DFT results

* loss of one H atom from adsorbed CH3CH to the Ru(10-15) surface, leaving CH3C* and H*: RPBE//rev-vdW-DF2 (remark: not checked against measurements) reaction energy (each species adsorbed separately) -0.31 eV
* reaction MoCp2Cl* → MoCp2* + Cl* on Mo(110): rev-vdW-DF2 (remark: this method puts whole depositions too far uphill) reaction energy (each species adsorbed separately) -0.26 eV